crystal & system & functional & remark & result \\
\hline
Ge/Sn co-substituted Pca2₁ ZrO2 (Ge on 6.25% of cation sites, Sn on 6.25% of cation sites) & relaxed lattice parameters and positions (zero stress), one Zr28Ge2Sn2O64 SQS, no configurational averaging & r²SCAN+rVV10 & not checked against measurements; uncertain, as one strain is very soft & Hill-averaged bulk modulus 164 GPa; GH 81 GPa \\
formation of Pt(CH2)(CH3)(CO)2 and HCl from Pt(CH3)2(CO)2 and a free Cl atom via gas-phase abstraction & - & CCSD(T)//ωB97X-D3(BJ) & the same calculation in ωB97M-V missed its lab check on transition metals' reaction enthalpies & ΔH_rxn at 298 K -20.7 kJ/mol \\